[DFT-r2SCAN] SrLa2Hg3 (P4/mmm), strained +1.5% in shear between [100] and [001] (remark: without LO-TO splitting): top zone-centre optical mode = 106 cm-1
[DFT-r2SCAN] In5As2PSO2 (Pmm2): volume = 25.8 Å^3/atom
[PET-OMat-S (machine-learned potential)] AgGaGeSe4 (I-4), -1.2% uniaxial strain parallel to [100]: total energy per atom referenced to zero strain = 0.307 meV/atom, uniaxial stress (tension positive) = -0.331 GPa
[PET-OMat-S (machine-learned potential)] Ti3In (Pm-3m): volume = 18.1 Å^3/atom
[optB88-vdW] LaPt3Al2 (P6/mmm): average DOS within approximately ±0.2 eV of the Fermi level = 0.358 states/eV per atom
[r²SCAN+D3(BJ)] GaS (R-3m), strained +2.25% in shear between [11-20] and [0001]: total energy per atom referenced to zero strain = 0.357 meV/atom, shearing stress (τ) = 0.233 GPa
[vdW-DF2] K2TeCl4 (I4/mmm): lowest zone-centre optic mode frequency (negative when imaginary) = 55.56 cm-1
[LAK] CuAg3Si2Se6 (P1): calculated Eg^dir = 1.353 eV
[DFT-r2SCAN] B19′ NiTi, strained +3.6% in shear between [100] and [010]: lowest zone-centre optic mode frequency (negative when imaginary) = 155.0 cm-1
[r²SCAN+D3(BJ)-ATM] Li3Lu2ScTe6 (P-31m): E_form = -1.45 eV per atom
[DFT-r2SCAN] Cu2HgGeS2Te2 (Fmm2), +0.8% (010) biaxial strain: length of lattice vector a = 8.351 Å, unit cell dimension b = 8.290 Å, lattice parameter c = 11.29 Å, crystal density = 6.114 g/cc, average nearest-neighbor distance = 2.432 Å, minimum first-shell distance around Cu = 2.328 Å
[DFT-r2SCAN] LiSe (Cmce) (remark: doubtful: it relaxed to a cell whose proportions differ from the given one's by over 8%; without LO-TO splitting): top zone-centre optical mode = 304 cm-1